Simulation summary

r²SCAN+rVV10 gives a neutral Cd vacancy in Ba2CdAs2 [Ibam] (Cd-rich) a ΔE$_f$ of 1.50 eV.